First-principles data

1. Ga3P2N (P3m1): HISS+SOC theoretical minimum direct band gap 0.291 eV
2. marcasite-type FeSe2 (Pnnm), +2% equibiaxial strain in (010): r2SCANh theoretical minimum direct band gap 1.991 eV
3. PtHf2Se6 (P-3m1): r2SCAN+D3(BJ) theoretical minimum direct band gap 1.265 eV
4. TiSi4C5 (I-4), +2.4% equibiaxial strain in (001): r2SCANh theoretical minimum direct band gap 2.961 eV
5. LiZnSO4F (C2/c): BEEF-vdW theoretical minimum direct band gap 4.328 eV
6. two-layer pseudowollastonite (CaSiO3) (C2/c), +1% equibiaxial strain in (001): HSE06 theoretical minimum direct band gap 6.490 eV
7. AgY2NaSe4 (P2/m), -3% uniaxial deformation along [010]: r2SCAN0 theoretical minimum direct band gap 3.595 eV, E_strained − E_unstrained 6.638 meV/atom, σ (uniaxial, tension positive) -2.815 GPa
8. B2PAs (P-4m2), ε_biax = +1.5% in the (100) plane, all other strains zero: DD-r2SCANH theoretical minimum direct band gap 2.003 eV
9. CsCl2 (C2/m), with the lattice vectors of CsBr2: GW (G₀W₀@r2SCAN) theoretical minimum direct band gap 5.498 eV
10. PtZr2HfS8 (C2/m): vdW-DF-cx theoretical minimum direct band gap 0.590 eV
11. ZnBaO2 (Cmcm): N12-SX theoretical minimum direct band gap 3.951 eV
12. TiSn4S4Se6 (P3m1), at 1 GPa: r2SCAN+D3(BJ) theoretical minimum direct band gap 0.601 eV
13. HgAl2Se4 (P-42m): HSE06 theoretical minimum direct band gap 1.988 eV
14. GeInSbSe (P3m1), with the lattice vectors of GeGaSbSe: TPSSh theoretical minimum direct band gap 0.759 eV
15. Al2In2PAs3 (P-4m2), -1% equibiaxial strain in (110): HSE12 theoretical minimum direct band gap 1.978 eV, E_strained − E_unstrained 1.682 meV/atom, average in-plane stress (σxx + σyy)/2 (tensile > 0) -1.099 GPa
16. palmierite-type V2Sr3O8, -1.5% equibiaxial strain in (10-10): LC-ωPBE theoretical minimum direct band gap 11.09 eV [experiment: unstrained V2Sr3O8 (rhombohedral, R-3m): optical gap = 3.85 eV (fundamental absorption boundary, optical absorption)]